Simulation summary

Compound, System, Method, Remark, Result
oxygen vacancy near the Al2SiO5/GaN(0001) interface, "0.8 Å into the amorphous Al2SiO5 from interface 1, the Ga face, (0001), of GaN against Al2SiO5, total charge 0, reaction: the O vacancy + H2 → 2 H on its cations", HISS, one path at one site in one model; not checked against measurements, transition-state energy relative to the isolated neutral site and gas-phase H2 1.44 eV; relative energy of the final state (zero: separated neutral site and H2 gas molecule) 0.14 eV
Y-doped antipolar orthorhombic Pbca HfO2 with 12.5% Y on the cation sites and 3.12% charge-compensating O vacancies on the O sites, "clamped to the polar phase's (111) plane at 0% biaxial strain, in its own lowest orientation, one quasi-random Hf28Y4O62 cell", DFT-LDA, not checked against measurements, minimum pseudocubic lattice parameter 5.001 angstrom; intermediate axis length of the pseudocubic unit cell 5.067 angstrom; largest of the three pseudocubic cell lengths 5.173 angstrom
I-for-H exchanged 4H-SiC(0001) (6.1 per nm²) starting from one H on every top Si, "reaction H(surface) + 1/2 I2(g) → I(surface) + 1/2 H2(g), 0.98 nm² cell", RPBE//r2SCAN+rVV10, r2SCAN+rVV10 missed its lab check on metals; on the hexagonally stacked one of this polytype's two terraces, average reaction energy from zero to this coverage 0.05 eV
Hf segregant at the Ti-terminated Cu(111)/TiN(111) coincidence interface, "one solute atom per 0.66 nm², matched at 4:3 surface cells, rotated by 30°, TiN strained by -2.4% and -2.4%", r2SCAN meta-GGA, "not checked against measurements; an idealized interface, with no sites tried inside the TiN", segregation energy at the preferred site with respect to the substitutional position in bulk Cu (negative = exothermic) -0.05 eV
a-InGaZnO4 (6.9 OH/nm²), "band of the bend of OH bonded to Ga and In (the lower in wavenumber of 2 such; one mode per cell) at the reacting site after the step O-H* + SiH3(NiPr2) → O-SiH3* + HNiPr2, 1.2 nm² cell", r2SCAN+rVV10, "such values missed their lab check in r2SCAN+rVV10; one small patch, and a learned potential made the glass; the product may have lower forms; less sure, as it couples to atoms that were held", harmonic frequency 428 cm-1; harmonic frequency ω of the deuterated analog (D for H) 312 cm-1
shorted metal-ferroelectric-metal structure of Pca2_1 HfO2(111) with Ru(0001) as top and bottom electrodes, "6 cation planes thick, hcp Ru strained to fit the film, abrupt single-domain model, polarization counted from cubic fluorite, with 1/2 O removed and 1/2 F added for each outermost cation at its top interface, polarized away from the top interface", TASK on r2SCAN+rVV10 geometries, the same calculation in HSE06 missed its lab check, EC − EF at the interface that the polarisation points away from 2.35 eV; Schottky barrier for electrons ΦBn (P toward the contact) 2.86 eV; p-type SBH (polarization away from the interface) 3.48 eV; p-type Schottky barrier with polarisation pointing towards the interface 2.96 eV
zircon-type HfSiO4, "Mn replacing Hf, charge -2, spin 5/2, about D2d symmetry, nucleus: O with 1 Si at 1.60 Å, 1 Hf at 2.03 Å and 1 Mn at 2.42 Å, 2.42 Å from the atom with the most spin, mean of 4 alike", HSE06 hybrid DFT, -, site-projected net spin of p character (PAW sphere) 0.014 electrons
reaction of [Pb(H2O)6]²⁺ with HPO4²⁻ in water to give [Pb(HPO4)(H2O)4] and 2 H2O, "ligand, in any protonation state: phosphate", DLPNO-CCSD(T)/CBS//B3LYP-D4 plus ωB97M-V/SMD solvation with no outer waters, the same calculation in ωB97M-V/SMD missed its lab check; the method's mean absolute error on like measurements is 9.5 log units, log K for binding at 25 °C 14.4
near-interface N dangling bond with three Ga back bonds for SiO2 on polar-oriented Al0.25Ga0.75N, "0.9 Å into the Al0.25Ga0.75N from interface 2, the N face, (000-1), of Al0.25Ga0.75N against SiO2, total charge 0, reaction: N-H + H′2 → N-H′ + HH′", RPBE, one path at one site in one model; not checked against measurements, activation energy of the forward reaction 2.66 eV; reverse energy barrier 2.66 eV; ΔE = E_final − E_initial 0.00 eV
Ge-H bond cleavage in Ge(GeH3)(SiH3)2-H (SiGe cluster model) by aqueous HF2⁻, "3 further explicit waters, etchant at 1 mol/L, direct path with no adduct", ωB97M-V/C-PCM//B3LYP-D4, this method missed its lab check; ωB97M-V's barriers for Ge and SiGe are far above those from measured etch rates, maximum Gibbs energy rise from the reactants or any minimum to a later transition state at 25 °C 142.3 kJ/mol; log10 of the per-bond transition state theory rate in s⁻¹ at 25 °C in 1 M etchant -12.1
amorphous oxide with a metal composition of In:Ga:Zn = 3:2:1, "Ga atom (bonded to 6 O; 3.80 Å from the defect) at an O vacancy (charge 0; the missing O was bonded to 2 In, 1 Ga and 1 Zn; nearest metals In at 1.7 Å, Ga at 1.8 Å, Zn at 2.2 Å, In at 2.4 Å and In at 3.4 Å)", LAK on r2SCAN geometries, such values missed their lab check; a learned potential made the glass, C_Q(⁷¹Ga) 14.8 MHz
"InAs(110), clean surface", "band of the rock of CH3 bonded to N (the higher in wavenumber of 2 such; one mode per cell) at the reacting site after the step SiMe3(NMe2) → SiMe3* + NMe2*, 1.6 nm² cell", rev-vdW-DF2, the product may have lower forms, harmonic frequency 1206 cm-1